{"formula": "Hf5TiC3N3", "sg": "P3m1", "case": "O at the C position (O_C) (site 1 of 3), 1-in-9 replacement", "xc": "r2SCAN", "density of electronic states g(E) within roughly 0.4 eV on either side of the Fermi level [states/eV per atom]": 0.262}
{"formula": "LaCoIn5", "sg": "P4/mmm", "case": "Y at the La position (Y_La), 1-in-4 replacement", "xc": "r2SCAN", "density of electronic states g(E) within roughly 0.4 eV on either side of the Fermi level [states/eV per atom]": 0.429}
{"formula": "Hf2Pt2GaBi", "sg": "I-42d", "case": "(110) surface, 8.9 Å film", "xc": "r2SCAN+D3(BJ)-ATM", "work function φ [eV]": 4.10}
{"formula": "RuFeSi", "sg": "Cmcm", "case": "(100) surface, 7.6 Å film", "xc": "HSE06", "calculated band gap [eV]": 0.00}
{"formula": "RhCu2In", "sg": "I-4m2", "xc": "PBEsol", "density of electronic states g(E) within roughly 0.2 eV on either side of the Fermi level [states/eV per atom]": 0.345, "mean carrier speed at the Fermi energy [10⁵ m/s]": 7.391, "Voigt–Reuss–Hill shear modulus [GPa]": 48.09, "Young's modulus E in the Hill approximation [GPa]": 131.5, "elastic modulus C11 [GPa]": 196.5, "elastic modulus C12 [GPa]": 142.3}
{"formula": "Lu3Al5O12", "sg": "Ia-3d", "case": "Y substituting for Lu, 1 in 12", "xc": "PBEsol", "substitution energy E_sub [eV]": -0.21}
{"formula": "aluminium arsenide", "case": "Ni at the Al position (Ni_Al), 1-in-16 replacement", "xc": "LDA", "remark": "doubtful: the moment doesn't fit the electron count, so bands are partly filled on this k-mesh", "calculated widest DOS gap near the Fermi level EF [eV]": 0.772, "calculated highest occupied to lowest unoccupied eigenvalue gap [eV]": 0.000, "lab value": "undoped AlAs (cubic, F-43m): band gap = 2.16 eV (indirect)"}
{"formula": "Mg3La4Co2", "sg": "P2/m", "xc": "PBEsol+DMFT", "calculated band gap [eV]": 0.00}
{"formula": "GaAl2PSb2", "sg": "P3m1", "xc": "SG4", "calculated highest occupied to lowest unoccupied eigenvalue gap [eV]": 0.116}
{"formula": "lead zirconate titanate 50/50", "sg": "Pmm2", "case": "F at the O position (F_O) (next to 2 Ti), 16.7% F-doped", "xc": "r2SCAN", "cell length a [angstrom]": 4.236, "unit cell dimension b [angstrom]": 8.170, "c lattice constant [angstrom]": 4.081, "relative change in volume per atom [%]": 2.241}
{"formula": "PdNiSb", "sg": "F-43m", "case": "(110) surface, 4.1 Å film", "xc": "PBEsol", "work function φ [eV]": 4.73}
{"formula": "Ti2WRh", "sg": "P4/mmm", "case": "(110) surface, 6.6 Å thick film", "xc": "LDA", "remark": "doubtful: it includes the strain energy of another functional's geometry", "specific surface energy [J m-2]": 2.98}
{"formula": "diindium selenide", "case": "(001) thin film, roughly 9 Å in thickness, outermost In sites occupied by Tl", "xc": "HSE06", "density of electronic states g(E) within roughly 0.2 eV on either side of the Fermi level [states/eV per atom]": 0.177}
{"formula": "MgCdSSe", "sg": "Pmn21", "case": "(100) surface, 6.2 Å thick film", "xc": "BLYP", "calculated min. direct gap [eV]": 2.322}
{"formula": "TiRu2NiAl2", "sg": "P4mm", "case": "Cd at the Al position (Cd_Al) (next to 5 Al, 4 Ni, 4 Ru and 1 Ti), 1-in-8 replacement", "xc": "HSE06", "density of electronic states g(E) within roughly 0.4 eV on either side of the Fermi level [states/eV per atom]": 0.277}
{"formula": "Nowotny–Juza lithium zinc arsenide", "case": "(110) surface, 16.6 Å thick film", "xc": "PET-OMAD-S (machine-learned potential)", "specific surface energy [J m-2]": 0.58}